According to DFT (r2SCAN), the Ba3NTe (11-20) surface (space group P6_3/mmc, #194) has a vacuum work function of 2.34 eV. According to DFT (r2SCAN), the CaBAsO5 (10-10) surface (space group P3_1, #144) has a γ_surf of 0.69 J/m^2. At the DFT (r2SCAN) level, Ta2PtS6 (space group P-3m1, #164) shows a D_calc of 6.66 g cm⁻³, an energy above the lowest-energy combination of other phases of 66 meV atom⁻¹, a cohesive energy E_c of 5.26 eV atom⁻¹ and a DOS at E_F of 0.40 per eV per atom. According to DFT (r2SCAN), the AcCo2Al9 (11-20) surface (space group P6/mmm, #191) (no spin) has a γ_surf of 1.50 J/m^2. At the DFT (r2SCAN) level, Cs3W2N5 (space group P-3m1, #164) shows a ΔE_f of -0.58 eV atom⁻¹. At the DFT (r2SCAN) level, Na3Lu4YAg2O10 (space group R-3m, #166) shows a D_calc of 7.17 g cm⁻³. At the r2SCAN+rVV10 level, the Rb2Ge2SiO7 (010) surface (space group Cc, #9) shows a γ_surf of 0.42 J/m^2. According to hybrid DFT (HSE06), NaTaMoO6 (space group C2/c, #15) has a magnetic moment of 0.00 Bohr magnetons per atom. At the r2SCAN+rVV10 level, CsAsS2 (space group C2/m, #12) shows an average volume per atom of 32.3 A^3/atom. According to DFT (r2SCAN), Li2BeSiSe4 (space group Pc, #7) has a D_calc of 3.60 g cm⁻³, an energy above the lowest-energy combination of other phases of -3 meV atom⁻¹ and a cohesive energy E_c of 3.72 eV atom⁻¹. According to r2SCAN+U+rVV10, CaPbBi2Mn4Al2O16 (space group Pm, #6) has a magnetic moment of 0.00 Bohr magnetons per atom. In the lab, ThTi2O6 (C2/m) shows a formation enthalpy of -3095 kJ/mol (brannerite, drop solution calorimetry). According to r2SCAN+rVV10, thorium titanate (space group C2/m, #12) has a ΔE_f of -3.66 eV atom⁻¹.